With HSE06 with spin–orbit coupling, we obtain for hole transport in BaAsSe2 (space group C2, No. 5) a thermopower at 600 K for a doping level of 1e+18 cm⁻³ of 717 uV/K, a thermopower at 600 K for a doping level of 1e+19 cm⁻³ of 519 uV/K, a thermopower at 600 K for a doping level of 1e+20 cm⁻³ of 325 uV/K and a thermopower at 600 K for a doping level of 1e+21 cm⁻³ of 140 uV/K.
With r2SCAN+U, we obtain for Ti2MnO5 (space group C2/c, No. 15) (at 600 kelvin) a phonon frequency below which 50% of the heat is carried of 80 cm^-1 and a phonon frequency below which 90% of the heat is carried of 306 cm^-1.
Calculations on Ca6TeSe5 (space group C2/m, No. 12) with r2SCAN+rVV10 yield a square root of the per-axis mean-square displacement (MSD) of Ca at 298 K of 0.098 Å, a square root of the per-axis mean-square displacement (MSD) of Te at 298 K of 0.090 Å and a square root of the per-axis mean-square displacement (MSD) of Se at 298 K of 0.092 Å.
Calculations on Ga12PtY4 (space group Im-3m, No. 229) with PBEsol with spin–orbit coupling yield an intrinsic resistivity at 300 K of 29.0 micro-ohm cm.
Calculations on TiLi4O4 (space group Cmcm, No. 63) with r2SCAN (remark: without LO-TO splitting) yield a highest optical phonon frequency at Γ of 766 cm^-1.
With HSE06 with spin–orbit coupling, we obtain for free carriers (electrons) in ReLi5N4 (space group Pmmn, No. 59) a thermopower at 900 K for a doping level of 1e+18 cm⁻³ of -747 uV/K, a thermopower at 900 K for a doping level of 1e+19 cm⁻³ of -549 uV/K, a thermopower at 900 K for a doping level of 1e+20 cm⁻³ of -353 uV/K and a thermopower at 900 K for a doping level of 1e+21 cm⁻³ of -173 uV/K.
With r2SCAN+U, we obtain for WTi2O6 (space group C2/m, No. 12) an rms vibrational amplitude of O in the a direction at 298 K of 0.068 Å, an rms displacement u_rms of O along [010] at T = 298 K of 0.068 Å and a √⟨u_c²⟩ of O at 298 K of 0.069 Å.
With r2SCAN, we obtain for SmAsSe (space group P4/nmm, No. 129) a V/N of 23.3 Å^3/atom.
With r2SCAN with spin–orbit coupling, we obtain for hole transport in Sr4CN4 (space group Pnma, No. 62) (remark: The undoped crystal's own electrons and holes change the coefficient by 10 μV/K or more up to 10¹⁸ per cm³ at 900 K, and the second set's often at heavier doping and lower temperature too. Those values hang on the gap, and on giving electrons and holes the same relaxation time. r2SCAN usually makes a gap too narrow. HSE06 gives these bands a gap of 2.14 eV; The holes are so heavy that they may hop rather than move in bands, which the calculation assumes) a thermopower at 900 K for a doping level of 1e+18 cm⁻³ of 797 uV/K, a thermopower at 900 K for a doping level of 1e+19 cm⁻³ of 618 uV/K, a thermopower at 900 K for a doping level of 1e+20 cm⁻³ of 420 uV/K and a thermopower at 900 K for a doping level of 1e+21 cm⁻³ of 226 uV/K.
Calculations on free carriers (electrons) in Cu9SbAs2S12 (space group I-42m, No. 121) with r2SCAN with spin–orbit coupling (remark: The undoped crystal's own electrons and holes change the coefficient by 10 μV/K or more up to 10²⁰ per cm³ at 300 K, up to 10²⁰ at 600 K and up to 10²¹ at 900 K, and the second set's often at heavier doping and lower temperature too. Those values, of which some even have their sign reversed, hang on the overlap, and on giving electrons and holes the same relaxation time. r2SCAN can close a real gap. HSE06 gives these bands a gap of 0.62 eV) yield a thermopower at 600 K for a doping level of 1e+18 cm⁻³ of 32 uV/K, a thermopower at 600 K for a doping level of 1e+19 cm⁻³ of 28 uV/K, a thermopower at 600 K for a doping level of 1e+20 cm⁻³ of -11 uV/K and a thermopower at 600 K for a doping level of 1e+21 cm⁻³ of -66 uV/K.
With r2SCAN+rVV10 and r2SCAN, we obtain for PtGeSe3 (space group C2/m, No. 12) an average longitudinal optical (LO) phonon energy of 27 meV.
With r2SCAN, we obtain for As2SO6 (space group P21212) a refractive index n_a (E ∥ a) of 1.826, a n_b of 1.893 and a n (E ∥ c) of 1.706.
Calculations on In3Rh2Ti3 (space group P-62m, No. 189) with r2SCAN yield an electron-phonon coupling strength of 0.28, a Σλ_ν/λ for the three lowest phonon branches (ν = 1–3) of 13 %, a superconducting critical temperature T_c of 0.00 K, a superconducting critical temperature T_c (anisotropic calculation) of 0.00 K, a phonon-enhanced Sommerfeld coefficient of 9.5 mJ/(K² mol of formula units) and a D(E_F) including both spins of 0.39 per eV per atom.
With r2SCAN with spin–orbit coupling, we obtain for electrons in LiInSi2O6 (space group C2/c) a peak τ-scaled power factor σS²/τ at 300 K of 2.8 ×10¹⁰ W/(m K² s), a peak τ-scaled power factor σS²/τ at 600 K of 7.8 ×10¹⁰ W/(m K² s) and a peak τ-scaled power factor σS²/τ at 900 K of 14 ×10¹⁰ W/(m K² s).
Calculations on Ca2ScRuO6 (space group P21/c) with r2SCAN (remark: without LO-TO splitting) yield a highest optical phonon frequency at Γ of 764 cm^-1.
Calculations on hole transport in ZnHgO2 (space group R-3m, No. 166) with r2SCAN with spin–orbit coupling (remark: The undoped crystal's own electrons and holes change the coefficient by 10 μV/K or more up to 10¹⁸ per cm³ at 900 K, and the second set's often at heavier doping and lower temperature too. Those values hang on the gap, and on giving electrons and holes the same relaxation time. r2SCAN usually makes a gap too narrow. HSE06 gives these bands a gap of 2.28 eV) yield a thermopower at 600 K for a doping level of 1e+18 cm⁻³ of 816 uV/K, a thermopower at 600 K for a doping level of 1e+19 cm⁻³ of 618 uV/K, a thermopower at 600 K for a doping level of 1e+20 cm⁻³ of 420 uV/K and a thermopower at 600 K for a doping level of 1e+21 cm⁻³ of 225 uV/K.